Simulation summary

When bond scission in RhCl(PF3)2* to give RhCl(PF3)* and PF3* on Rh(211) with a pre-existing CO adlayer of density 7.3 nm⁻² (surface cell area 1.78 nm²) is calculated with harmonic transition-state theory on rev-vdW-DF2 (remark: this method missed its lab check on clean surfaces' barriers; it may split as it lands; may be too fast, as any rise to the separated fragments isn't counted), the 200 °C forward rate constant, log10(k/s⁻¹) is 11.5, the 300 °C forward rate constant, log10(k/s⁻¹) is 11.7 and the 400 °C forward rate constant, log10(k/s⁻¹) is 11.8.